Calculated properties

A substitutional sulfur impurity at the oxygen site neighboring a substitutional carbon impurity at the oxygen site in m-HfO₂ (charge -2, on the O site with 4 Hf at 2.14 to 2.25 Å and the O site with 3 Hf at 2.04 to 2.14 Å) was studied in r2SCAN, where its Bader partial charge q on one hafnium atom lying 1.4 Å from the defect center equals 2.39 e, its Bader partial charge q on one oxygen atom lying 2.3 Å from the defect center equals -1.35 e, its Bader partial charge q on one hafnium atom lying 2.8 Å from the defect center equals 2.57 e, its Bader partial charge q on one hafnium atom lying 3.0 Å from the defect center equals 2.50 e, its Bader partial charge q on one hafnium atom lying 3.1 Å from the defect center equals 2.51 e and its Bader partial charge q on one oxygen atom lying 3.1 Å from the defect center equals -1.29 e.